First-principles data

Mo thermal ALD on Mo(321) with Mo(N(CH3)2)4 as the precursor and O2 as the co-reactant, doses: 10 Pa for 2 s then 100 Pa for 10 s, with 5 s purges by a mean-field microkinetic model on rev-vdW-DF2 (worse than guessing on published processes) (remark: this model missed its lab check; every site acts as a step edge in the model; the model has no sink for the precursor's carbon, so any that stays limits growth; saturation is unsure, as dense layers rebuild the surface; self-limited growth) → net Mo growth per cycle at 400 °C 1.7 atoms/nm²